RPBE//r²SCAN+rVV10 predicts that the etch step (*O)SiF3 + HCl(g) + H2O(g) → *OH + H2O(g) + SiClF3(g) (HCl breaking the last Si-O back bond, with H2O as the proton's relay; once the site has reacted with 1 HF) on hydroxylated (0001) surface of α-quartz SiO₂ with 9.7 geminal Si-OH groups per nm² (in-plane cell area of 1.44 nm²) (remark: r2SCAN+rVV10 missed its lab check on barriers) has a transition-state energy (relative to the separated reactants) of 1.52 eV and a reverse barrier (from the adsorbed products) of 1.95 eV. rev-vdW-DF2//r²SCAN+rVV10 gives the reaction [C4H9S]* + Hf(NEtMe)4 → NEtMe* + [C4H9S]Hf(NEtMe)3 (Hf(NEtMe)4 = tetrakis(ethylmethylamido)hafnium) at a full inhibitor layer of butanethiol (bound by BuSH + OH* → C4H9S* + H2O; 3.3 per nm²) on amorphous HfO2 with 6.7 OH per nm² (1.19 nm² cell) (remark: not checked against measurements; from a constrained structure, not a true saddle; one patch of a glass that a learned potential made) a transition-state energy (relative to the separated reactants) of 0.45 eV and an activation barrier (from the adsorbed state) of 1.23 eV. optB88-vdW//r²SCAN+rVV10 predicts that the reaction Hf(NMe2)4 → C8H23HfN4* + H* (by C-H scission; Hf(NMe2)4 = tetrakis(dimethylamido)hafnium) at a full inhibitor layer of aniline (bound by aniline → C6H6N* + ½ H2; 2.0 per nm²), less one molecule per cell, on bare W(110) (1.48 nm² cell) (remark: not checked against measurements; an unconfirmed saddle) has a transition-state energy (relative to the separated reactants) of -1.71 eV, an activation barrier (from the adsorbed state) of 0.47 eV and a shift of the transition-state energy by the inhibitor (inhibited less uninhibited surface, each at its best site) of 1.22 eV. optB88-vdW//r²SCAN+rVV10 gives the reaction Ru(chd)(CO)3 → Ru(chd)(CO)2* + CO* (Ru(chd)(CO)3 = tricarbonyl(1,3-cyclohexadiene)ruthenium) at a full inhibitor layer of pyridine (bound by pyridine → pyridine*; 2.5 per nm²), less one molecule per cell, on bare (0001) face of ruthenium (supercell area of 1.57 nm²) (remark: not checked against measurements; from a constrained structure, not a true saddle; other bonds change too) a transition-state energy (relative to the separated reactants) of -3.36 eV and a shift of the transition-state energy by the inhibitor (inhibited less uninhibited surface, each at its best site) of -0.13 eV. r²SCAN+rVV10 predicts that the reaction [C5H7O2]* + HfCp2Cl2 → Cl* + [C5H7O2]Hf(C5H5)2Cl (HfCp2Cl2 = dichlorobis(cyclopentadienyl)hafnium) at a full inhibitor layer of acetylacetone (enol) (bound by Hacac + NH2* → C5H7O2* + NH3; 3.4 per nm²) on amorphous Si3N4 with 4.3 NH2 and 4.3 NH per nm² (1.16 nm² cell) (remark: not checked against measurements; from a constrained structure, not a true saddle; its edge-sharing tetrahedra may be unusually reactive; one patch of a glass that a learned potential made; the slab has a lower form) has a transition-state energy (relative to the separated reactants) of 5.01 eV and an activation barrier (from the adsorbed state) of 5.75 eV. rev-vdW-DF2//r²SCAN+rVV10 predicts that the reaction Si3H8 → SiH(SiH3)2* + H* on a-Al₂O₃ slab with 7.2 surface OH per nm² (supercell area of 1.11 nm²) (remark: r2SCAN+rVV10 missed its lab check on barriers; a higher saddle may lie on the way; one patch of a glass that a learned potential made; the slab has a lower form) has a transition-state energy (relative to the separated reactants) of 0.71 eV. r²SCAN+rVV10 gives the reaction [C4H10N]* + HfCl4 → Cl* + [C4H10N]HfCl3 at a full inhibitor layer of butylamine (bound by BuNH2 → C4H10N* + ½ H2; 6.1 per nm²) on bare (111) face of copper (supercell area of 1.48 nm²) (remark: not checked against measurements; from a constrained structure, not a true saddle) a transition-state energy (relative to the separated reactants) of 2.03 eV and an activation barrier (from the adsorbed state) of 2.33 eV.